Calculated properties

Compound & Symmetry & System & Theory & Remark & Result & measured \\
\hline
Ga$_6$Te$_3$Se$_2$S & - & ultrathin sheet & r²SCAN+rVV10 & doubtful & ionization potential 5.30 eV & - \\
TiMoSe$_2$Te$_2$ & P3m1 & - & rVV10 & - & density of states within about 0.4 eV of the Fermi level 0.441 states/eV per atom & - \\
Li$_4$MgHg$_2$Ge(11-20) slab & R3m & film 4.6 angstroms in thickness & DFT-PBEsol & - & mean distance to the nearest neighbour 2.706 Å; distance between the film's outermost nuclei 2.743 Å; shortest distance between two atoms 2.591 Å & - \\
CoCuAl$_2$(110) slab & Cmme & film 4.2 angstroms in thickness & MACE-MPA-0 (machine-learned potential) & - & surface energy 1.42 J/m² & - \\
KF & Fm-3m & - & rSCAN & - & computed band gap 6.86 eV & band gap = 11.0 eV (NaCl structure, approximate value) \\
Cu$_2$InGaO$_4$ & P-3m1 & - & DFT (LDA) & doubtful & hole mass (harmonic mean over directions) 2.393 m_e & - \\
MnAu$_2$ & I4/mmm & - & DFT-PBEsol & - & lattice constant a 3.345 Å; lattice constant c 8.698 Å; density 15.32 g/cm³; mean distance to the nearest neighbour 2.746 Å; shortest distance between two atoms 2.746 Å & a = 3.369, c = 8.756 Å (tetragonal), density = 15.33 g/cm³ (body-centred tetragonal, powder, Debye-Scherrer X-ray diffraction) \\
defect chalcopyrite HgIn$_2$Te$_4$ & I-4 & H$_{\mathrm{i}}^{×}$ defect, 35-atom supercell & DFT-PBEsol & - & computed widest gap near the Fermi level 0.444 eV; computed gap between filled and empty levels 0.000 eV & undoped HgIn2Te4 (defect chalcopyrite, I-4): band gap = 0.86 eV (298 K, structure assignment uncertain) \\
hexagonal Na3Bi & P63/mmc & (0001) surface, 9.6 Å film & DFT-PBE & - & electron affinity 2.68 eV & - \\
Al$_3$InN$_4$ & P-43m & - & DFT-PBEsol & - & volume 11.6 Å³ per atom & - \\
CuGaSTe(11-20) slab & R3m & film 6.0 angstroms in thickness & AM05 & doubtful: it includes the strain energy of another functional's geometry & surface energy 0.32 J/m² & - \\
Fe$_2$GeSi(100) slab & P2$_1$ & film 4.6 angstroms in thickness & DFT-PBE & - & work function 4.47 eV & - \\
ordered WS$_{0.5}$Se$_{0.5}$Te & P3m1, #156 & neutral S-on-Te antisite (site 1 of 2), periodic cell with 24 atoms & r²SCAN+rVV10 & - & computed widest gap near the Fermi level 0.447 eV; computed gap between filled and empty levels 0.447 eV & - \\
CuSnO$_2$ & P4mm & ultrathin sheet, 1L & rev-vdW-DF2 & doubtful & work function 5.07 eV & - \\
Pt$_2$SSe$_2$Te & Cm & - & PET-MAD-S 1.6 (machine-learned potential) & - & lowest optical phonon at the zone centre (negative if imaginary) 82.17 cm⁻¹ & - \\
HfTiN$_2$ & P-6m2 & B$_{\mathrm{i}}^{×}$ defect, 36-atom supercell & DFT (LDA) & - & density of states within about 0.4 eV of the Fermi level 0.307 states/eV per atom & - \\